At the PBE0@PBE level, a sheet of rhombohedral SnZnSe2 in R3m, no. 160 (1L nanosheet) (remark: doubtful) shows an electron affinity of 3.5 eV.
At the MS2 level, a (100) film of ordered Ba0.8Sr0.2 (~11 Å thick ({210} of the parent cubic lattice), outermost Ba replaced by Ca) shows a density of states within about 0.2 eV of the Fermi level of 1.148 states/eV per atom.
At the r²SCAN level, the (100) facet of monoclinic Fe4Co in C2/m, no. 12 (3.5-Å-thick slab) (remark: doubtful) shows a work function of 4.6 eV.
At the LDA level, the (100) facet of orthorhombic CoNiSi2 in Pmn2_1, no. 31 (7.8-Å-thick slab) shows a density of states within about 0.2 eV of the Fermi level of 0.482 states/eV per atom.
According to GGA-PBE, monoclinic Si6GeC5 in Pm, no. 6 has a formation energy of 0.3 eV/atom.
According to GGA-PBE, Ge substituting for Al in Ta5Al2C3 in R-3m (16.7% Ge) has a lattice constant a of 3.110 Å, a lattice constant c of 49.39 Å, a mean distance from the doped site to its 12 nearest neighbours of 2.965 Å and a change in volume per atom of -0.322 %.
According to HSE06@PBE, Sn3GeSi2N8 in Pm has a theoretical band gap of 2.5 eV.
At the MACE-MPA-0 (machine-learned potential) level, the (010) facet of orthorhombic ZrGa2 in Cmmm, no. 65 (19.5-Å-thick slab) shows a surface energy of 1.3 J/m2.
According to r²SCAN, TaNbO5 in P2/m (remark: doubtful: it includes the strain energy of another functional's geometry) has a formation energy of -2.8 eV/atom.
At the PET-MAD-S 1.6 (machine-learned potential) level, P replacing As (PAs) in cubic Ga4As3N in P-43m, no. 215 (1 out of 12) shows a substitution energy of -0.2 eV.
According to GGA-PBE, the (11-20) facet of rhombohedral TiVC2 in R-3m, no. 166 (9.0-Å-thick slab) has a density of states within about 0.2 eV of the Fermi level of 0.470 states/eV per atom.
At the PBE+D3(BJ) level, monoclinic ordered WS1.75Te0.25 in Cm, no. 8 shows a lattice constant a of 11.05 Å, a lattice constant b of 6.383 Å, a lattice constant c of 6.533 Å, a density of 8.152 g/cm³, a mean distance to the nearest neighbour of 2.433 Å and a β of the conventional cell of 106.1 °.